DFT results

| Crystal | Space group | System | Method | Remark | Result |
|---|---|---|---|---|---|
| TiTaGe₂Si₂ | F222 | - | optB88-vdW | - | electronic DOS in a window of about ±0.4 eV centered on the Fermi energy 0.341 states/eV per atom |
| TiZrCN | R3m | neutral point defect v(Ti), calculated in a cell of 28 atoms | LDA | - | electronic DOS in a window of about ±0.4 eV centered on the Fermi energy 0.218 states/eV per atom |
| titanium monosulfide | P6̄m2 | neutral point defect v(S), calculated in a cell of 36 atoms | r²SCAN | doubtful: the average over energy may be far from the value at the Fermi level itself, and can even change the other way | electronic DOS in a window of about ±0.4 eV centered on the Fermi energy 0.350 states/eV per atom |
| Al₂Cu | P2/m | point defect In(Al) (next to 8 Al and 4 Cu), 1 out of 24 | PBEsol | - | electronic DOS in a window of about ±0.4 eV centered on the Fermi energy 0.316 states/eV per atom |
| Si₄CGe₃ | R3m | neutral point defect v(Si) (site 3 of 4), calculated in a cell of 32 atoms | PBEsol | - | electronic DOS in a window of about ±0.4 eV centered on the Fermi energy 0.203 states/eV per atom |
| NbRu₃ | P4/mmm | point defect Cu(Ru) (site 2 of 2), -1.6% equibiaxial strain parallel to (001), Cu doping level 8.33% | LDA | - | electronic DOS in a window of about ±0.4 eV centered on the Fermi energy 0.945 states/eV per atom |
| Cu6SnSi | Pmm2 | - | AM05 | - | electronic DOS in a window of about ±0.4 eV centered on the Fermi energy 0.240 states/eV per atom |
| MoCoSi | Pnma | - | PBEsol | - | electronic DOS in a window of about ±0.4 eV centered on the Fermi energy 0.827 states/eV per atom |
| Ti₃NiSi₄ | Pm | - | PBEsol | - | electronic DOS in a window of about ±0.4 eV centered on the Fermi energy 0.517 states/eV per atom |
| ZrTiGe₂ | Pmma | - | PBE | - | electronic DOS in a window of about ±0.4 eV centered on the Fermi energy 0.547 states/eV per atom |
| Zr₁₀Al₆O | P3̄1m | neutral point defect v(Zr) (site 3 of 3), calculated in a cell of 34 atoms | r²SCAN | - | electronic DOS in a window of about ±0.4 eV centered on the Fermi energy 0.819 states/eV per atom |
| SnPtSSe₃ | P3m1 | - | r2SCAN+rVV10 | - | electronic DOS in a window of about ±0.4 eV centered on the Fermi energy 0.139 states/eV per atom |
| ZrSeTe | P-6m2 | As substituting for Se, 1 in 8 | PBE+D3(BJ) | - | electronic DOS in a window of about ±0.4 eV centered on the Fermi energy 0.452 states/eV per atom |
| vanadium dioxide(R) | - | neutral point defect Va(O), calculated in a cell of 24 atoms | PBEsol | - | electronic DOS in a window of about ±0.4 eV centered on the Fermi energy 0.570 states/eV per atom; spin polarization P close to the Fermi level 48.86 %; M_tot per cell 8.029 Bohr magnetons; maximum local spin moment 0.953 Bohr magnetons |
| TiSn₃S₄Te₄ | R3m | - | r²SCAN | - | electronic DOS in a window of about ±0.4 eV centered on the Fermi energy 0.357 states/eV per atom |
| Ta₃NbSi₄C₈ | I4̄m2 | - | PBEsol | - | electronic DOS in a window of about ±0.4 eV centered on the Fermi energy 0.523 states/eV per atom; mixing energy relative to NbSiC₂ and TaSiC₂ in the P4̄m2 structure -0.267 meV atom⁻¹ |
| MnFe₂Pd₄Ni₅ | Pmm2 | point defect Co(Ni) (next to 4 Fe, 4 Ni and 4 Pd), with 20% cobalt | PBE | - | electronic DOS in a window of about ±0.4 eV centered on the Fermi energy 0.802 states/eV per atom; spin polarization P close to the Fermi level -42.66 %; M_tot per cell 15.11 Bohr magnetons; maximum local spin moment 3.477 Bohr magnetons |
| WMoN₂ | Cmce | - | PBE | - | electronic DOS in a window of about ±0.4 eV centered on the Fermi energy 0.396 states/eV per atom |
| La₃Si₂ | P4/mbm | point defect As(Si), 1 out of 12 | PBEsol | - | electronic DOS in a window of about ±0.4 eV centered on the Fermi energy 0.983 states/eV per atom |
| MoAlSi | P3212 | In substituting for Al, 1 in 9 | PBEsol | - | electronic DOS in a window of about ±0.4 eV centered on the Fermi energy 0.450 states/eV per atom |
| TiCrCN | R3m | - | r²SCAN | not the ground state | electronic DOS in a window of about ±0.4 eV centered on the Fermi energy 0.338 states/eV per atom; spin polarization P close to the Fermi level 37.95 %; maximum local spin moment 2.555 Bohr magnetons |
| Ti₂CoNi₃Si₆ | Amm2 | neutral point defect Ni(Si) (next to 2 Co, 2 Ni, 4 Si and 2 Ti), calculated in a cell of 24 atoms | PBEsol | - | electronic DOS in a window of about ±0.4 eV centered on the Fermi energy 0.485 states/eV per atom |
| TiP-type ZrAs | P63/mmc | neutral Zr vacancy, 32-atom cell | LDA | - | electronic DOS in a window of about ±0.4 eV centered on the Fermi energy 0.409 states/eV per atom |
| Co₄HfZrSi₄ | Cmmm | point defect Ge(Si) (site 1 of 2), with 25% germanium | LDA | - | electronic DOS in a window of about ±0.4 eV centered on the Fermi energy 0.633 states/eV per atom |
| fcc iridium | - | point defect Mn(Ir), 1 out of 27 | PBEsol | - | electronic DOS in a window of about ±0.4 eV centered on the Fermi energy 0.861 states/eV per atom; spin polarization P close to the Fermi level 3.22 %; M_tot per cell 0.702 Bohr magnetons; maximum local spin moment 2.109 Bohr magnetons |
| Zr₃Si | P4₂/n | - | LDA | - | electronic DOS in a window of about ±0.4 eV centered on the Fermi energy 1.014 states/eV per atom |
| γ-pentatantalum trisilicide | - | neutral point defect v(Si), calculated in a cell of 32 atoms | BLYP | - | electronic DOS in a window of about ±0.4 eV centered on the Fermi energy 0.639 states/eV per atom |
| (100)-oriented CoCuGe₂ surface | Pmn2₁ | thickness t = 5.3 Å | PBE | - | electronic DOS in a window of about ±0.4 eV centered on the Fermi energy 0.633 states/eV per atom |
| Ti3AlC | Pm-3m | Hf substituting for Ti, 1 in 24 | r²SCAN | - | electronic DOS in a window of about ±0.4 eV centered on the Fermi energy 0.601 states/eV per atom |
| AuBe5-type ZrNi₅ | - | - | RPBE | doubtful | electronic DOS in a window of about ±0.4 eV centered on the Fermi energy 1.092 states/eV per atom; spin polarization P close to the Fermi level -20.70 % |
| RuC2 | Pmmn | neutral Ru vacancy, 24-atom cell | PBEsol | - | electronic DOS in a window of about ±0.4 eV centered on the Fermi energy 0.482 states/eV per atom |
| Pt₃In₇ | Im3̄m | - | LDA | - | electronic DOS in a window of about ±0.4 eV centered on the Fermi energy 0.269 states/eV per atom |